DFT results

Calculations on Er incorporated on the Sc sublattice in cubic Sc₂O₃ (24d Wyckoff site with 6 oxygen neighbors, average site–O distance 2.12 Å) with HSE06 yield a nearest-neighbour Er–O distance, charge state 0 of 2.18 Å and a Δr(Er) from the lattice site, q = 0 of 0.03 Å.